Computed values

* rhombohedral barium metatitanate in No. 160, manganese-for-titanium substitution: DFT (r2SCAN) (remark: this charge state isn't settled) distance from the Mn atom to its nearest neighbour, O (charge +3) 1.67 Å, displacement of the Mn atom from the lattice site (charge +3) 0.39 Å